PBEsol on HSE06 geometries run on HfO2/SiO2 on Si(110), O vacancy (charge +2; 4.8 Å into the amorphous HfO2 from the SiO2/HfO2 interface nearest the channel's upper face; nearest its centre are O at 1.7 Å, Hf at 1.9 Å and O at 2.3 Å) in a stack (remark: atoms' shifts narrowly missed their lab check; one small model of the interface; includes a wider rearrangement of the stack) finished: initial-state Hf 4f binding-energy shift caused by the defect (one atom 2.6 Å from the defect's centre) = -0.04 eV, initial-state O 1s binding-energy shift caused by the defect (one atom 2.7 Å from the defect's centre) = 0.06 eV, initial-state O 1s binding-energy shift caused by the defect (one atom 2.8 Å from the defect's centre) = 0.41 eV, initial-state O 1s binding-energy shift caused by the defect (one atom 3.0 Å from the defect's centre) = 0.23 eV, initial-state O 1s binding-energy shift caused by the defect (one atom 3.1 Å from the defect's centre, the lower in value of 2 sorts there) = 0.07 eV, initial-state O 1s binding-energy shift caused by the defect (one atom 3.1 Å from the defect's centre, the higher in value of 2 sorts there) = 0.15 eV
PBEsol on r2SCAN geometries run on monoclinic HfO2(010) slab contacted on both sides by TiN(001), interstitial O (4.1 Å into the monoclinic HfO2(010) from the electrode's outer plane; nearest its centre are O at 0.0 Å, Hf at 1.9 Å and Hf at 2.0 Å) in a stack (remark: atoms' shifts narrowly missed their lab check; one small model of the interface; the stack has a lower, rebuilt form; includes a wider rearrangement of the stack; atoms move off their sites) finished: initial-state Hf 4f binding-energy shift caused by the defect (one atom 1.9 Å from the defect's centre) = -0.76 eV, initial-state Hf 4f binding-energy shift caused by the defect (one atom 2.0 Å from the defect's centre) = 0.14 eV, initial-state O 1s binding-energy shift caused by the defect (one atom 2.5 Å from the defect's centre) = -0.04 eV, initial-state O 1s binding-energy shift caused by the defect (one atom 2.6 Å from the defect's centre) = -0.54 eV, initial-state O 1s binding-energy shift caused by the defect (one atom 2.8 Å from the defect's centre, the 3rd highest in value of 3 sorts there) = -0.49 eV, initial-state O 1s binding-energy shift caused by the defect (one atom 2.8 Å from the defect's centre, the 2nd highest in value of 3 sorts there) = -0.41 eV
PBEsol on HSE06 geometries run on all-amorphous HfO2-on-In2O3 stack, O vacancy with added N (charge +5; 1.6 Å into the amorphous In2O3 from the interface; nearest its centre are N at 0.0 Å, O at 1.2 Å and O at 1.2 Å) in a stack (remark: atoms' shifts narrowly missed their lab check; one small model of the interface; includes a wider rearrangement of the stack; atoms move off their sites) finished: initial-state Hf 4f binding-energy shift caused by the defect (one atom 3.4 Å from the defect's centre, the lower in value of 2 sorts there) = -0.01 eV, initial-state Hf 4f binding-energy shift caused by the defect (one atom 3.4 Å from the defect's centre, the higher in value of 2 sorts there) = 0.91 eV, initial-state In 3d binding-energy shift caused by the defect (one atom 3.4 Å from the defect's centre) = 0.90 eV, initial-state In 3d binding-energy shift caused by the defect (one atom 3.5 Å from the defect's centre) = 0.98 eV
PBEsol on HSE06 geometries run on all-amorphous Hf0.5Zr0.5O2-on-SiO2 stack, interstitial H (charge +1; 4.6 Å into the amorphous Hf0.5Zr0.5O2 from the interface; nearest its centre are H at 0.0 Å, O at 1.0 Å and O at 2.2 Å) in a stack (remark: atoms' shifts narrowly missed their lab check; one small model of the interface) finished: initial-state Hf 4f binding-energy shift caused by the defect (one atom 2.7 Å from the defect's centre, the higher in value of 2 sorts there) = 0.40 eV, initial-state O 1s binding-energy shift caused by the defect (one atom 2.8 Å from the defect's centre) = 0.18 eV, initial-state Hf 4f binding-energy shift caused by the defect (one atom 2.8 Å from the defect's centre) = 0.25 eV, initial-state O 1s binding-energy shift caused by the defect (one atom 3.0 Å from the defect's centre) = 0.13 eV, initial-state Zr 3d binding-energy shift caused by the defect (mean over 2 atoms 3.1 Å from the defect's centre) = 0.17 eV, initial-state O 1s binding-energy shift caused by the defect (one atom 3.1 Å from the defect's centre) = 0.15 eV